r²SCAN on r²SCAN+rVV10 geometries predicts that an O atom (in C5CrO5; bonded to C; 2.7 Å above the adsorbate-free surface's top heavy atom; one of 4 alike) of the adsorbed product of the step Cr(CO)6 → Cr(CO)5* + CO on hydroxylated α-Al2O3(0001) termination with 15.3 μ-OH/nm² (surface coverage 0.73 nm⁻²) (remark: the product may have lower forms) has an atoms-in-molecules (AIM) charge on O in the ground state of -1.15 e, a Q_Bader of O (final state, incl. core-hole charge) of -0.69 e, a core-hole-induced increase in the adsorbate's Bader electron count (overestimates CT) of 0.14 and a CLS_max − CLS_min for O 1s over like atoms (initial state) of 0.16 eV.
r²SCAN on r²SCAN+rVV10 geometries gives a surface O atom (bonded to H and Si, and to Ga of the adsorbate; donating an H bond to O; 0.1 Å below the adsorbate-free surface's top heavy atom) beside the adsorbed product of the step O-GaEt2* → O-GaHEt* + CH2=CH2 (earlier: GaEt3 binds at O-H and loses Et as C2H6) on α-cristobalite SiO2(101) surface with 4.9 single silanol groups per nm² (surface coverage 0.61 nm⁻²) (remark: the product may have lower forms) an atoms-in-molecules (AIM) charge on O in the ground state of -1.46 e and a Q_Bader of O (final state, incl. core-hole charge) of -0.89 e.